First-principles data

At the DFT (r2SCAN) level, an O atom (bonded to 3 In and 1 Ga at 1.90 to 2.56 Å) in InGaZnO4 (amorphous, quench rate = 270 K/ps) (sample 2, generated by quenching, no defect introduced) (remark: such values missed their lab check; a learned potential made the glass) shows a quadrupole coupling C_Q of ¹⁷O of 3.59 MHz and a field-gradient asymmetry η of 0.26. At the a collision-limit estimate on ωB97M-V//PBE0-D3(BJ) with Lindemann falloff level, the gas-phase reaction RuOF3 → RuF3 + O (remark: not checked against measurements) shows a log10 of an upper bound on the rate constant in s⁻¹ (300 °C, in 100 Pa of N2) of -17.4. According to HSE06 on r2SCAN+rVV10 geometries, nonpolar layered hexagonal Al0.75Sc0.25N in which the layers are held flat, magnesium substitutes for 6.25% of the cations and 2.08% of the nitrogen sites are left empty to compensate (fully relaxed Al33Sc12Mg3N47 supercell, one special quasi-random structure) (remark: this method missed its lab check) has a calculated band gap (counting any defect levels) of 1.50 eV. According to PBE0-D3(BJ), the gas-phase reaction Ir(Me-amd)(C2H4)2 → Ir(C2H4)2 + Me-amd (Me-amd: N,N'-dimethylacetamidinato) (remark: not checked against measurements) has a bond dissociation enthalpy at 298 K of 324.6 kJ/mol and a reaction entropy at 298 K and 1 bar of 190 J/(mol K).